Computed values

We ran HSE06-D3(BJ)//r2SCAN+rVV10 on the reaction OH* + triazole → C2H2N3* + H2O (triazole = 1,2,4-triazole) on amorphous HfO2 with 6.7 OH per nm² (1.19 nm² cell) (remark: r2SCAN+rVV10 missed its lab check on barriers; a lower path may exist; one patch of a glass that a learned potential made) and found that its activation barrier from the adsorbed state is 0.71 eV and its transition-state energy relative to the separated reactants is -0.80 eV. We ran ωB97M(2)//PBE0-D3(BJ) on the gas-phase reaction InH2Ph → InH + C6H6 (remark: not checked against measurements) and found that its enthalpy of activation at 298 K (one step) is 238.3 kJ mol⁻¹. When an inhibitor layer of (diethylamino)trimethylsilane (bound by SiMe3(NEt2) + H* → SiC3H9* + C4H11N) on a-Al2O3 slab with 7.2 surface OH per nm² (cell footprint 1.11 nm²) is calculated with optB88-vdW//r2SCAN+rVV10 (remark: r2SCAN+rVV10 missed its lab check on layers' densities and losses; one patch of a glass that a learned potential made; the slab has a lower form; this layer may not form), the saturated surface coverage, with filling stopped when sites run out or the energy gain per further molecule is more than 0.5 eV below that of the first is 2.7 molecules per nm². When the aqueous oxidation of the Si-H bond of Si(GeH3)(OH)2-H (a cluster model of SiGe) by HO2⁻ (3 further explicit waters, etchant at 1 mol/L, multistep oxidation) is calculated with ωB97M-V/SMD//B3LYP-D4 (remark: this method missed its lab check), the electronic energy of the reactant complex relative to the isolated reactants is -74.5 kJ mol⁻¹, the relative electronic energy of TS1 (Si–O bond forming, separated reactants = 0) is -53.2 kJ mol⁻¹, the adduct-intermediate electronic energy measured from the reactants at infinite separation is -74.1 kJ mol⁻¹, the electronic energy of the second transition state relative to the separated reactants (H-O forms, Si-H breaks and O-O breaks) is -6.8 kJ/mol and the E_elec(PC) rel. to isolated reactants is -524.3 kJ mol⁻¹. We ran HSE06 hybrid DFT on Mn on Ta's site in B-Ta2O5 (C2/c) and found that its shortest Mn–O separation, defect charge +2 is 1.77 Å, its Δr(Mn) from the lattice site, q = +2 is 0.29 Å, its shortest Mn–O separation, defect charge +1 is 1.78 Å, its Δr(Mn) from the lattice site, q = +1 is 0.26 Å, its shortest Mn–O separation, defect charge 0 is 1.82 Å and its Δr(Mn) from the lattice site, q = 0 is 0.20 Å. When Na interstitial in a-Cu50Ta50 (initially placed in the largest voids and relaxed, averaged over sites) is calculated with r2SCAN meta-GGA (remark: this method missed its lab check; a learned potential made the glass; some hops end in hardly any well; single hops understate the barrier to diffusion), the lowest single-hop migration barrier is 1.18 eV. When Ag at the Σ5 (310)[001] symmetric tilt grain boundary of Rh (fcc) (Rh-site substitution, solute areal density 4.38 nm⁻²) is calculated with PBEsol + Landauer transport (remark: the same calculation in r2SCAN missed its lab check on pure metals' clean boundaries; the solute changed the boundary's structure; may not be converged), the additional specific resistance due to the solute is 0.064 fΩ m², the RA is 0.607 fΩ m², the mean electron reflection probability is 58.8 % and the Landauer conductance divided by cross-sectional area is 0.9682 ×10¹⁵ S/m². We ran r2SCAN-D4//ωB97X-D3(BJ) on the gas-phase dissociative electron attachment e⁻ + ReOF2 → ReOF⁻ + F (remark: not checked against measurements) and found that its thermochemical reaction threshold ΔE(0 K) is 3.53 eV. When MoO((CH3)3CN)* → MoO* + (CH3)3CN* on the Mo(321) surface is calculated with RPBE//rev-vdW-DF2 (remark: this method puts whole depositions too far uphill), the surface reaction energy ΔE, each adsorbate in its own cell is -0.21 eV. We ran ωB97M-V//r2SCAN+rVV10 on an inhibitor layer of trimethoxy(propyl)silane (bound by Si(nPr)(OMe)3 + H* → SiC5H13O2* + CH4O) on methylated amorphous SiO2 (a model of SiOCH), with 2.8 Si-CH3 and 1.4 OH per nm² (1.45 nm² cell) (remark: r2SCAN+rVV10 missed its lab check on layers' densities and losses; another form might fill its gaps; one patch of a glass that a learned potential made; the slab may have a lower form; this layer may not form) and found that its saturated surface coverage, with filling stopped when sites run out or the energy gain per further molecule is more than 0.6 eV below that of the first is 0.7 molecules per nm². We ran r2SCAN+rVV10 on the reaction SiHCl3(g) → SiCl3* + H* (dissociative adsorption) at neighbouring atoms of two dimers in one row (bare Si and bare Si) on 2×1-reconstructed Si(001), otherwise H-terminated (cell cross-section 2.36 nm² parallel to the surface) and found that its r(Si-Si), bond formed, in the product geometry is 2.33 Å and its product-state bond length of the newly formed H–Si bond is 1.49 Å. We ran PBE0-D3(BJ)//ωB97X-D3(BJ) on the polar dissociation of an isolated HSCH2CH2SH molecule by electron impact to isomerized HSCHCH2SH⁺ and H⁻ (parent molecule: 1,2-ethanedithiol) (remark: not checked against measurements) and found that its thermochemical reaction threshold ΔE(0 K) is 10.08 eV. We ran r2SCAN meta-GGA on vanadium (V, which isn't a vacancy) on Si's site in beta-Si3N4 (P63/m) (net spin 2 μB at charge -1 and 3 μB at charge -2) (remark: such values missed their lab check) and found that its relaxation energy in charge state -1, from the equilibrium geometry of charge state -2 is 0.67 eV, its S (q = -1, from the q = -2 geometry) is 9.3, its ħΩ (charge -1, -1/-2 configuration coordinate) is 60 meV, its relaxation energy in charge state -2, from the equilibrium geometry of charge state -1 is 0.61 eV, its S (q = -2, from the q = -1 geometry) is 9.0 and its ħΩ (charge -2, -1/-2 configuration coordinate) is 55 meV. When the gas-phase dissociation AcOnBu → CH3C(O)OCH2 + nPr (parent molecule: butyl acetate) is calculated with ωB97M-V//ωB97X-D3(BJ) (remark: not checked against measurements; a structure keeps a stray imaginary mode), the ΔE_diss(0 K) is 3.74 eV. We ran HISS + one-dimensional multiphonon theory with HSE06 coupling on a gold atom occupying an indium lattice site in zinc-blende indium phosphide (F-43m) (N↑ − N↓ equivalent to 1 μB at q = -1 and 0 μB at q = -2) (remark: other routes probably dominate; such values missed their lab check badly, and real capture can be far faster) and found that its σ_n (direct multiphonon, 300 K, q = -1) is 2.1e-23 cm². When SiH3(NMe2) adsorbed on bare C54-TiSi2(001) (associative (non-dissociative) adsorption at 0.64 nm⁻²) is calculated with rev-vdW-DF2 (remark: not checked against measurements; the thin slab distorts; the surface is metastable, as it has a lower form), the adsorption energy (negative if bound) is -1.64 eV.